{"formula": "native copper oxide, modeled as Cu2O(100) with 5.6 bridging OH groups per nm², versus amorphous SiO2 with 4.1 OH groups per nm²", "case": "initial uptake of tricarbonyl(trimethylenemethane)ruthenium after the inhibitor ethanol (100 Pa; a full layer wherever it stays), precursor at 10 Pa", "xc": "transition-state theory on r2SCAN+rVV10 (no better than guessing on published processes)", "remark": "this method missed its lab check on sticking probabilities; first steps on ideal surfaces, not a film's selectivity; one patch of a glass that a learned potential made; the reference surface relaxed to a lower form; the slab has a lower form; this approach missed its lab check on selectivity; uptake on oxidised Cu may be too low", "decades of uptake selectivity, oxidised Cu over SiO2, at 150 °C": -38.7}